r2SCAN predicts that Ti4NbN4 (space group I4/m, no. 87) has a modulus of rigidity of 154 GPa and an elastic modulus of 388 GPa.
r2SCAN predicts that gadolinium monoxide (space group Fm-3m, no. 225) has a modulus of rigidity of 84 GPa and an elastic modulus of 213 GPa.
r2SCAN predicts that Mn3Pt12In (space group Im-3m) has a modulus of rigidity of 79 GPa and an elastic modulus of 211 GPa.
r2SCAN gives Sc2PdAg (space group Fm-3m) a modulus of rigidity of 33 GPa and an elastic modulus of 89 GPa.
r2SCAN+rVV10 gives ZnAlPS (space group Pmn21, no. 31) a modulus of rigidity of 43 GPa and an elastic modulus of 110 GPa.
r2SCAN gives Fe2Co2Al (space group R-3m, no. 166) a modulus of rigidity of 106 GPa and an elastic modulus of 266 GPa.
r2SCAN predicts that Sr2IrAl (space group R3m, no. 160) has a modulus of rigidity of 10 GPa and an elastic modulus of 26 GPa.
r2SCAN predicts that Mg2CoIr5B2 (space group P4/mbm) has a modulus of rigidity of 103 GPa and an elastic modulus of 271 GPa.